We ran r2SCAN+rVV10 on a zero-bias MIM junction of FE Hf0.5Zr0.5O2(001) (Pca2_1) with W(110) on both sides (8 cation planes thick, ordered alloy, bcc W strained to fit the film, single domain, polarization counted from cubic fluorite, with Si in place of all the outermost cations at its top interface, polarized away from the top interface, at the interface that the polarization points away from) (remark: not checked against measurements; an interface reacted; the film reconstructed here) and found that its areal density of O(film)–W(electrode) contacts is 20.2 per nm², its shortest O(film)–W(electrode) distance is 2.03 Å, its mean interfacial bond length between film O and electrode W is 2.16 Å, its areal density of Si(film)–W(electrode) contacts is 7.6 per nm², its shortest Si(film)–W(electrode) distance is 2.52 Å and its mean interfacial bond length between film Si and electrode W is 2.84 Å.